Computed values

According to HSE06@PBE, rhombohedral AlGaN2 (space group No. 160) (+3% biaxial strain in the (0001) plane) has a computed bandgap of 3.35 eV.
According to DFT-PBEsol, trigonal Ga2InN3 (space group No. 156) has an atomic volume of 12.7 Å³ per atom.